gaseous MgCp(CF3), name: (cyclopentadienyl)(trifluoromethyl)magnesium | ωB97M-V//ωB97X-D3(BJ) | Mg 3s contribution to the orbital occupied by the extra electron at the optimized anion geometry 60 % | C 2s contribution to the orbital occupied by the extra electron at the optimized anion geometry 7 % | C 2p contribution to the orbital occupied by the extra electron at the optimized anion geometry 6 % | excess-electron orbital weight outside the occupied free-atom shells (relaxed anion) 26 % | √⟨r²⟩ of the excess-electron orbital at the anion's equilibrium structure 2.5 Å